Calculated properties

At the PBE+D3(BJ) level, 1T-SnSe2 (space group No. 164) (-1.5% equibiaxial strain in (0001)) shows a strain normal to the (0001) plane of 1.592 %. At the rev-vdW-DF2 level, Ge2BiSbTe5 (space group No. 160) ((0001) biaxial strain, ε∥ = -1.5%, ε⊥ = 0) shows a mean distance to the nearest neighbour of 2.955 Å, a shortest distance from Ge to its first shell of neighbours of 2.818 Å and a longest distance from Ge to its first shell of neighbours of 2.827 Å. At the r2SCANh level, TiTeO4 (space group Cmmm) shows a calculated band gap of 1.53 eV. At the PBE level, LiCaTiH6 (space group No. 216) shows a net magnetic moment of 0.11 μB per atom. At the r²SCAN level, Sc4Co7Ge6 (space group No. 229) (-0.8% uniaxial deformation along [111]) shows a density of states within about 0.4 eV of the Fermi level of 0.543 states/eV per atom, an energy relative to the unstrained cell of 0.773 meV/atom and a uniaxial stress, positive in tension of -2.224 GPa. According to SCAN, KBiZr2O6 (space group P4/mmm) (remark: doubtful) has a hole mass (harmonic mean over directions) of 1.729 m_e. According to LDA, Mo2ReS6 (space group No. 8) has a calculated band gap of 0.00 eV. At the PBEsol level, YScAs2 (space group No. 123) shows a density of 5.366 g/cm³, a mean distance to the nearest neighbour of 2.797 Å, a lattice constant a of 3.962 Å, a lattice constant c of 5.594 Å and a mean distance from the As site to its 6 nearest neighbours of 2.800 Å. According to r²SCAN, MgGaP2C2 (space group Pmm2) has a volume of 17.1 Å³ per atom. According to PBEsol, PbCaZrSnO6 (space group F-43m) has a volume of 13.6 Å³ per atom. At the PBE level, InAlPSb (space group R3m) (+4.5% biaxial strain in the (0001) plane, other dimensions held) shows a mean distance to the nearest neighbour of 2.647 Å, a shortest distance from P to its first shell of neighbours of 2.613 Å and a longest distance from P to its first shell of neighbours of 2.647 Å. At the PET-OMat-S (machine-learned potential) level, Al8C3Sn3 (space group No. 12) shows a volume of 18.0 Å³ per atom.